According to transition-state theory on rev-vdW-DF2//r2SCAN+rVV10, the reaction MoO2(acac)2 → C10H13MoO6* + H* (by C-H scission; MoO2(acac)2 = bis(acetylacetonato)dioxomolybdenum) at a full inhibitor layer of (dimethylamino)trimethylsilane (bound by SiMe3(NMe2) → SiC5H14N* + ½ H2; 2.0 per nm²), less one molecule per cell, on bare Mo(110) slab (1.54 nm² supercell, gas pressure 10 Pa) (remark: not checked against measurements; its electronic state is in doubt; with estimated vibrations) has a log10 of the site-normalised net rate (s⁻¹) at 150 °C, parallel reactions not considered of 4.2, a log10 of the site-normalised net rate (s⁻¹) at 250 °C, parallel reactions not considered of 4.1 and a log10 of the site-normalised net rate (s⁻¹) at 350 °C, parallel reactions not considered of 4.1. At the transition-state theory on HSE06-D3(BJ)//r2SCAN+rVV10 level, the reaction [C6H4N3]* + Hf(NMe2)4 → NMe2* + [C6H4N3]Hf(NMe2)3 (Hf(NMe2)4 = tetrakis(dimethylamido)hafnium) at a full inhibitor layer of benzotriazole (bound by benzotriazole + OH* → C6H4N3* + H2O; 2.1 per nm²), less one molecule per cell, on non-crystalline SiO₂ with 4.1 surface OH groups per square nanometer (1.45 nm² supercell, gas pressure 10 Pa) (remark: not checked against measurements; an unconfirmed saddle; one patch of a glass that a learned potential made; the reference layer relaxed to a lower form; the slab has a lower form; with estimated vibrations) shows a log10 of the site-normalised net rate (s⁻¹) at 150 °C, parallel reactions not considered of 2.7, a log10 of the site-normalised net rate (s⁻¹) at 250 °C, parallel reactions not considered of 1.4 and a log10 of the site-normalised net rate (s⁻¹) at 350 °C, parallel reactions not considered of 0.6.